First-principles data

VRu3Si2 (Cmcm), (021) face
functional: r2SCAN
work function φ: 4.44 eV

SrFe2O4 (P21), couplings: orders-hse06, transition: Néel, kelvin: 300
functional: UppASD on a fit to orders in HSE06
f_max of the magnon dispersion at 300 K: 26.3 THz
magnon linewidth at the top of the spin-wave spectrum (300 K): 1.3 THz
Néel temperature used in the spin-dynamics simulation: 971 K